interstitial Mo in organosilicate glass (SiCOH) with CH₂ making up a quarter of the inter-silicon bridges, q = +1, cell-to-cell mean | DD-PBE0 on r²SCAN geometries (remark: not checked against measurements; the glass is a bond-switching model; an electronic state is unsure) | barrier to migrate 10 Å from its lowest site: 0.96 eV
adsorbed CH₂NH on Al/Ni-terminated NiAl(110) | detailed balance with unit sticking on optB88-vdW//rev-vdW-DF2 (remark: the same calculation in rev-vdW-DF2 missed its lab check on binding energies) | log10 of the desorption rate constant in s⁻¹ (200 °C): 5.6 | log10 of the desorption rate constant in s⁻¹ (300 °C): 7.7 | log10 of the desorption rate constant in s⁻¹ (400 °C): 9.2
gaseous Fe(allyl), name: (allyl)iron | CCSD(T)//ωB97X-D3(BJ) (remark: not checked against measurements) | anion vertical detachment energy: 0.99 eV
methylated amorphous SiO2 (a model of SiOCH), with 2.8 Si-CH3 and 1.4 OH per nm², reaction OH* + MeSO3H → O3SMe* + H2O (MeSO3H = methanesulfonic acid), 1.45 nm² cell, gas at 10 Pa | transition-state theory on rev-vdW-DF2//r²SCAN+rVV10 (remark: this method missed its lab check on sticking probabilities; a higher saddle may lie on the way; a lower path may exist; one patch of a glass that a learned potential made; the saddle covers only part of the step; the slab may have a lower form) | Arrhenius activation energy of the reaction from the adsorbed state (250 °C): 0.98 eV | log10 of the rate constant of the reaction from the adsorbed state in s⁻¹ (250 °C): 2.9 | log10 of the reverse rate constant in s⁻¹ (250 °C): 4.5 | log10 of the reaction probability per collision (250 °C): -7.0
monoclinic InGaZnO₄ (P2/m), v_Zn-Hf_In, Ga and Zn ordered in rows, charge 0, spin 1/2, on the In site with 6 O at a mean 2.19 Å, about C1 symmetry, nucleus: O with 1 Ga at 1.89 Å and 1 Zn at 1.99 Å, with the most spin | DFT-HSE06 (remark: this charge is never the stable one) | net p spin on the atom (in its PAW sphere): 0.689 electrons
aqueous-phase [SnF₃(OH)(H₂O)₂], singlet state, octahedral geometry | B3LYP-D4/C-PCM with no outer waters | O-H bond length of the most positive H: 0.975 Å | zero-point energy: 178.6 kJ/mol | coordination number of Sn: 6
Cl* on Mo(110) with 8.9 pre-adsorbed Cl* per nm², simulation cell of 1.12 nm² in the surface plane | r²SCAN+rVV10//rev-vdW-DF2 (remark: the same calculation in rev-vdW-DF2 missed its lab check on clean surfaces) | adsorption energy (negative if bound): -3.10 eV | change in adsorption energy from the clean surface (positive if weaker): 1.47 eV
Si(100)-2×1 surface saturated with H–Si–Si–OH dimers, all oriented the same way within a row, N atom (in C11H24N3Zr; bonded to 2 C and Zr; accepting an H bond from O; one of 2 alike) of reacted ZrCp(NMe2)3 (turned into C11H24N3Zr (with H from the slab, on O)), surface coverage 0.85 nm⁻² | r²SCAN on r²SCAN+rVV10 geometries (remark: other products may be lower) | Bader charge of N (ground state): -1.27 e | Bader charge of N (with the core hole, counting its charge): -1.21 e | adsorbate's gain of Bader electrons with the core hole (which overstates the charge transfer): 0.17 | range of the initial-state N 1s shifts over the like atoms (highest less lowest): 0.25 eV
a 4-layer stack of BN in Ab Ca Bc Cb stacking, sites lettered from the bottom, anions in capitals | optB86b-vdW (remark: not checked against measurements) | mean electrostatic potential at layer 2's atoms minus layer 1's (from the bottom): -118.0 mV | mean electrostatic potential at layer 3's atoms minus layer 2's (from the bottom): -142.7 mV | mean electrostatic potential at layer 4's atoms minus layer 3's (from the bottom): -25.9 mV
Rh_1/α-Al₂O₃(0001) (adatom on the bare support) | r²SCAN+rVV10 | distance to the nearest O atom (at the easiest hop's saddle): 2.20 Å | height above the clean surface's outermost atom (at the easiest hop's saddle): 1.85 Å | Bader charge (at the easiest hop's saddle): -0.03 e | magnitude of its Hirshfeld spin moment (at the easiest hop's saddle): 1.11 μB
Al₂O₃ film on a cation-terminated (001) In₀.₅Ga₀.₅As substrate, O atom (bonded to 3 Al at 1.73 to 1.82 Å; 4.6 Å from the defect's centre; 4.2 Å into the amorphous Al2O3 from the interface) at an O vacancy (charge 0; 3.3 Å into the amorphous Al2O3 from the interface) in a stack | HSE06 ΔSCF (remark: atoms' shifts narrowly missed their lab check; one small model of the interface; the alloy is an ordered stand-in) | core-level O 1s binding-energy shift (relative to the mean line inside the amorphous Al2O3 without the defect): -0.08 eV
gas-phase reaction Rh(C2H4)2Cp → Rh(C2H4)Cp + C2H4 | PBE0-D3(BJ) (remark: not checked against measurements) | reaction enthalpy at 298 K: 171.8 kJ/mol | reaction entropy at 298 K and 1 bar: 159 J/(mol K)
N atom transfer from adsorbed CH₂N to the Si-terminated NiSi₂(111) surface, leaving CH₂* | optB88-vdW//rev-vdW-DF2 (remark: not checked against measurements) | reaction energy (each species adsorbed separately): 0.79 eV
bare, unpassivated (110) RuAl, C atom (in C2H5; bonded to 2 H and C, and to 2 Ru of the surface; one of 2 alike) of reacted GaEt3 (split into C2H5Ga (on Al and Ru) and 2 × C2H5 (on Ru)), surface coverage 1.00 nm⁻² | r²SCAN ΔSCF on r²SCAN+rVV10 geometries (remark: not checked against measurements; other products may be lower) | core-level C 1s binding-energy shift (relative to C bonded to 2 H, C and Ga in gaseous GaEt3, after adding the adsorbate-free surface's work function): 0.04 eV | initial-state part of the C 1s shift (relative to C bonded to 2 H, C and Ga in gaseous GaEt3, after adding the adsorbate-free surface's work function): 2.95 eV | final-state (screening) part of the C 1s shift (relative to C bonded to 2 H, C and Ga in gaseous GaEt3, after adding the adsorbate-free surface's work function): -2.91 eV
the reaction cyclo[CH2CH2CH2CH2CH2]* → cyclo[CH2CH2CH2CH2CH]* + H* on W(110) | harmonic transition-state theory on r²SCAN+rVV10//rev-vdW-DF2 (remark: the same calculation in rev-vdW-DF2 missed its lab check on barriers) | log10 of the forward rate constant in s⁻¹ (200 °C): 7.8 | log10 of the forward rate constant in s⁻¹ (300 °C): 8.6 | log10 of the forward rate constant in s⁻¹ (400 °C): 9.2 | log10 of the backward rate constant in s⁻¹ (300 °C, per site at unit coverages): -0.4 | log10 of the reaction probability per collision from the gas (300 °C): -1.4
gas-phase dissociative electron attachment e⁻ + SbMe2(NCO) → SbMe(NCO) + CH3⁻ | CCSD(T)//ωB97X-D3(BJ) (remark: not checked against measurements) | thermochemical threshold energy at 0 K: 2.47 eV
aqueous reaction HOOCCOOH + Hf(OH)3(OHf(OH)3) → Hf(OH)3(OC(O)(C(O)(OH))) + Hf(OH)4, non-ionized species at 1 mol·L⁻¹ in pure water, solvent not modeled explicitly | LC-ωPBE-D3(BJ)/SMD//B3LYP-D4 (remark: checked against only a few measurements) | Gibbs energy of reaction at 25 °C: -5.6 kJ/mol
porous low-k organosilicate glass (SiCOH) with two methyl groups per three Si atoms (simulated as Si₂₇C₁₈O₄₅H₅₄), reaction Si-O + H2 → Si-H + H-O of one molecule with one Si-O bond, for one representative 1.63 Å Si–O bond, attacked Si coordinated by 3 O and 1 C, leaving O by 2 Si, Si–O–Si angle 133° | r²SCAN on r²SCAN+rVV10 geometries (remark: the same calculation in r2SCAN+rVV10 missed its lab check on reaction energies; the glass is a bond-switching model) | reaction energy (from the free gas and the empty glass, negative if favourable): 1.33 eV
one V atom on free-standing monolayer h-BN with a six-atom hole (one ring) whose 6 rim atoms each carry one H, where it lands, in a periodic sheet of 72 atoms | r²SCAN+rVV10 | highest filled level relative to the vacuum (on the atom's side): -3.44 eV | lowest empty level relative to the vacuum (on the atom's side): -2.28 eV
P on Se's site in free-standing monolayer 1T-SnSe2 | dielectric-dependent range-separated hybrid r²SCAN (remark: the same atoms are lower as another defect; such values missed their lab check) | transition level above valence band (+1/-1): 1.28 eV | transition level below conduction band (+1/-1): 1.08 eV | transition level relative to the vacuum level (+1/-1): -5.76 eV
excess Zr atom in non-crystalline Ru₅₀Ta₅₀, inserted into the largest voids, then relaxed, average over sites | DFT-r2SCAN (remark: a learned potential made the glass) | Bader charge of Zr (at rest): 1.32 e | Bader volume of Zr (at rest): 13.4 Å³ | magnetic moment of Zr (at rest): 0.0 μB | distance from Zr to its nearest atom (at rest): 2.57 Å
reaction Ru(acac)(CO)* → Ru(acac)* + CO* on Ru(0001), acac: acetylacetonate | rev-vdW-DF2 (remark: this method missed its lab check) | activation barrier from the adsorbed reactant: 0.18 eV
gaseous W(NH2)3, name: triamidotungsten | ωB97M-V//ωB97X-D3(BJ) (remark: not checked against measurements) | vertical ionization energy: 7.33 eV | vertical electron affinity: 0.27 eV | adiabatic electron affinity: 0.32 eV | anion vertical detachment energy: 0.30 eV
reactant complex of the gas-phase ligand exchange Al(CH3CH(CH3)O)(CH3)2 + SiH2Cl2 → Al(CH3)2Cl + SiH2ClOCH(CH3)2, multiplicity: singlet | PBE0-D3(BJ)//ωB97X-D3(BJ) (remark: not checked against measurements) | enthalpy at 298 K relative to the separated reactants: -55.4 kJ/mol